Calculated properties

With the Bethe-Salpeter equation (on r2SCAN's bands), we obtain for Ba2SiO3(CO3) in P21 (gap: HSE06) a BSE binding energy of the lowest singlet exciton of 2.702 eV, an energy of the first bright exciton relative to the lowest singlet exciton of 1801 meV, a total oscillator strength f_tot of the first bright exciton of 0.22 per nm³, an oscillator strength f of the lowest-energy bright exciton, maximized over light polarization of 0.7 per nm³ and a singlet–triplet exchange splitting of the lowest exciton of 265.5 meV.
Calculations on cubic Na2MoO4 (gap: HSE06) with the Bethe-Salpeter equation (on r2SCAN's bands) yield a BSE binding energy of the lowest singlet exciton of 2.932 eV, an energy of the first bright exciton relative to the lowest singlet exciton of 276 meV, a total oscillator strength f_tot of the first bright exciton of 0.85 per nm³, an oscillator strength f of the lowest-energy bright exciton, maximized over light polarization of 0.9 per nm³ and a singlet–triplet exchange splitting of the lowest exciton of 493.1 meV.
Calculations on LiMg3GaO5 in C2/m, no. 12 with the Bethe-Salpeter equation (on r2SCAN's bands) yield a BSE binding energy of the lowest singlet exciton of 0.520 eV.
Calculations on Cs3Bi2Cl9 in P-3m1 (gap: HSE06) with the Bethe-Salpeter equation (on r2SCAN's bands) yield a BSE binding energy of the lowest singlet exciton of 0.551 eV, an energy of the first bright exciton relative to the lowest singlet exciton of 0.000 meV and a singlet–triplet exchange splitting of the lowest exciton of 569.5 meV.
With the Bethe-Salpeter equation (on r2SCAN's bands), we obtain for CaPbP2Se6 in P21 (gap: HSE06) a BSE binding energy of the lowest singlet exciton of 0.217 eV.
With the Bethe-Salpeter equation (on r2SCAN's bands), we obtain for TlThF5 in P-1, no. 2 (gap: HSE06) a BSE binding energy of the lowest singlet exciton of 1.204 eV, an energy of the first bright exciton relative to the lowest singlet exciton of 0.000 meV, a total oscillator strength f_tot of the first bright exciton of 3.32 per nm³, an oscillator strength f of the lowest-energy bright exciton, maximized over light polarization of 9.9 per nm³ and a singlet–triplet exchange splitting of the lowest exciton of 632.2 meV.
With the Bethe-Salpeter equation (on r2SCAN's bands), we obtain for CsAlI4 in I-4, no. 82 (gap: HSE06) a BSE binding energy of the lowest singlet exciton of 1.335 eV, an energy of the first bright exciton relative to the lowest singlet exciton of 335 meV, a total oscillator strength f_tot of the first bright exciton of 0.46 per nm³, an oscillator strength f of the lowest-energy bright exciton, maximized over light polarization of 1.4 per nm³ and a singlet–triplet exchange splitting of the lowest exciton of 281.6 meV.
With the Bethe-Salpeter equation (on r2SCAN's bands), we obtain for Hg2SiO4 in P4_2/n, no. 86 a BSE binding energy of the lowest singlet exciton of 1.395 eV, an energy of the first bright exciton relative to the lowest singlet exciton of 892 meV and a singlet–triplet exchange splitting of the lowest exciton of 401.5 meV.
Calculations on SrBe2N2 in I4/mcm, no. 140 with the Bethe-Salpeter equation (on r2SCAN's bands) yield a BSE binding energy of the lowest singlet exciton of 0.270 eV and a singlet–triplet exchange splitting of the lowest exciton of 6.9 meV.
With the Bethe-Salpeter equation (on r2SCAN's bands), we obtain for α-quartz SiO2 in P3221 a BSE binding energy of the lowest singlet exciton of 1.229 eV, an energy of the first bright exciton relative to the lowest singlet exciton of 1046 meV, an energy spacing from the lowest singlet exciton (S1) to the first nondark one of 0.000 meV and a singlet–triplet exchange splitting of the lowest exciton of 246.4 meV. Measurements on SiO2 (P3221) find an exciton binding energy of 0.6 eV (α-quartz, single crystal, approximate, absorption edge minus first exciton peak).
With the Bethe-Salpeter equation (on r2SCAN's bands), we obtain for β-B2O3 in Cmc21 (gap: HSE06) a BSE binding energy of the lowest singlet exciton of 1.327 eV and a singlet–triplet exchange splitting of the lowest exciton of 316.8 meV.
With the Bethe-Salpeter equation (on r2SCAN's bands), we obtain for MgSiF6 in P312, no. 149 (gap: G0W0) a BSE binding energy of the lowest singlet exciton of 1.876 eV, an energy of the first bright exciton relative to the lowest singlet exciton of 0.000 meV, a total oscillator strength f_tot of the first bright exciton of 0.13 per nm³, an oscillator strength f of the lowest-energy bright exciton, maximized over light polarization of 0.2 per nm³ and a singlet–triplet exchange splitting of the lowest exciton of 336.4 meV.